When CaAg4Al8Si [P4mm] is calculated with r2SCAN, the density ρ is 4.50 g/cm³, the energy above the convex hull of competing phases is 21 meV per atom, the cohesive energy is 3.48 eV per atom and the density of states at the Fermi level is 0.27 per eV per atom.

When Bi$_{3}$Rh$_{3}$O$_{11}$ [Pn-3, #201] is calculated with PBEsol, the density ρ is 9.25 g/cm³, the energy above the convex hull of competing phases is -2 meV per atom and the density of states at the Fermi level is 0.50 per eV per atom.

We ran r2SCAN on LiIr$_{3}$O$_{8}$ [Cmmm, #65] and found that its density ρ is 9.45 g/cm³, its energy above the convex hull of competing phases is -24 meV per atom, its cohesive energy is 4.84 eV per atom and its density of states at the Fermi level is 0.37 per eV per atom.

When InGe$_{3}$Te [P3m1, #156] is calculated with r2SCAN+rVV10, the density ρ is 5.52 g/cm³, the energy above the convex hull of competing phases is 111 meV per atom and the cohesive energy is 3.53 eV per atom.

We ran r2SCAN on Y$_{3}$Zn$_{2}$Al$_{2}$Ge$_{4}$As [R3m, #160] and found that its density ρ is 5.35 g/cm³, its energy above the convex hull of competing phases is 0 meV per atom, its cohesive energy is 4.14 eV per atom and its density of states at the Fermi level is 0.13 per eV per atom.

We ran optB86b-vdW on trifluorosulfonium tetrafluoroborate [R3, #146] and found that its density ρ is 1.94 g/cm³.

When BaIn$_{2}$Se$_{2}$ [R-3m, #166] is calculated with rev-vdW-DF2, the density ρ is 5.47 g/cm³ and the energy above the convex hull of competing phases is 23 meV per atom.

We ran r2SCAN+U on NdCr$_{19}$O$_{48}$ [R3, #146] and found that its density ρ is 2.98 g/cm³ and its energy above the convex hull of competing phases is 26 meV per atom.